Calculated properties

According to MACE-MPA-0 (machine-learned potential), a (110) slab of potassium palladium cobalt sulfide K₂Pd₂CoS₄ (Fmmm) (5.3 Å film) has a surface energy of 0.6 J/m².
According to HSE06, a (010) slab of intermetallic Ta₃Mo (P2₁/m) (6.9 Å film) (remark: doubtful: it includes the strain energy of another functional's geometry) has a surface energy of 2.8 J/m².
At the r2SCAN level, the (110) surface of Pd3NiCu2 (P4/mmm) (8.3 Å film) (remark: doubtful: it includes the strain energy of another functional's geometry) shows a surface energy of 1.6 J/m².
At the PBEsol level, a (112̄0) slab of AsHg₂K₂Sb (P3m1) (4.7 Å film) shows a surface energy of 0.3 J/m².
According to PET-MAD-S 1.6 (machine-learned potential), a (112̄0) slab of CGe₄ (R3̄m) (7.4 Å film) has a surface energy of 0.9 J/m².
According to HSE03+SOC, a (110) slab of intermetallic TaPt₂ (I4/mmm) (7.2 Å film) (remark: doubtful: it includes the strain energy of another functional's geometry) has a surface energy of 2.0 J/m².
According to optPBE-vdW, a (010) slab of cesium potassium platinum oxide CsKPt₂O₄ (Amm2) (12.7 Å film) (remark: doubtful: it includes the strain energy of another functional's geometry) has a surface energy of 0.2 J/m².
According to HSE06, a (100) slab of intermetallic Au₂Ag (Cmcm) (4.1 Å film) (remark: doubtful: it includes the strain energy of another functional's geometry) has a surface energy of 1.0 J/m².
According to PBEsol, a (010) slab of strontium antimonide SrSb₂ (P2₁/m) (8.7 Å film) has a surface energy of 0.6 J/m².
According to PET-OMat-S (machine-learned potential), the (11-20) surface of Hf2ZrN2 (R3m) (6.4 Å film) has a surface energy of 1.9 J/m².
At the PET-OMAD-S (machine-learned potential) level, a (100) slab of palladium zinc silicide Pd₅Zn₂Si (Pbam) (10.7 Å film) shows a surface energy of 1.6 J/m².
At the r2SCAN+SOC level, the (010) surface of LaPdGa2Si (Imm2) (12.6 Å film) shows a surface energy of 1.2 J/m².
At the BEEF-vdW level, a (010) slab of FFrO₂Se (P2₁/m) (16.5 Å film) (remark: doubtful: it includes the strain energy of another functional's geometry) shows a surface energy of 0.2 J/m².
According to r2SCAN, a (010) slab of strontium metatantalate (SrTa₂O₆) (C2/m) (5.8 Å film) has a surface energy of 1.0 J/m².
At the LDA level, a (100) slab of magnesium nickel phosphide MgNi₂P₂ (I4/mmm) (11.5 Å film) (remark: doubtful: it includes the strain energy of another functional's geometry) shows a surface energy of 1.3 J/m².
At the r2SCAN level, a (100) slab of cadmium zinc selenide CdZnSe₂ (Pmn2₁) (6.2 Å film) shows a surface energy of 0.3 J/m².
At the r2SCAN+rVV10 level, a (100) slab of intermetallic Nb₂Ni (I4/mcm) (12.3 Å film) shows a surface energy of 3.0 J/m².
According to HSE06, a (001) slab of intermetallic YPdGa (Pnma) (11.3 Å film) (remark: doubtful: it includes the strain energy of another functional's geometry) has a surface energy of 1.6 J/m².
At the HISS level, a (101) slab of intermetallic MgV₂Ir₃ (P4/mmm) (8.2 Å film) (remark: doubtful: it includes the strain energy of another functional's geometry) shows a surface energy of 2.4 J/m².
At the vdW-DF3-opt2 level, the (10-11) surface of Nb2O3 (R-3) (12.5 Å film) (remark: doubtful: it includes the strain energy of another functional's geometry) shows a surface energy of 1.0 J/m².
According to r2SCAN, the (101) surface of Sc2HfRu3 (P4/mmm) (6.0 Å film) has a surface energy of 2.5 J/m².
At the r2SCAN level, the (11-20) surface of BaRuPtO6 (P312) (5.3 Å film) shows a surface energy of 0.7 J/m².
According to PET-OMAD-S (machine-learned potential), a (110) slab of scandium copper sulfide Sc₂CuS (Cmcm) (10.5 Å film) has a surface energy of 1.4 J/m².
According to HSE06, a (112̄0) slab of intermetallic FePt₂ (P6₃/mmc) (8.6 Å film) (remark: doubtful: it includes the strain energy of another functional's geometry) has a surface energy of 1.7 J/m².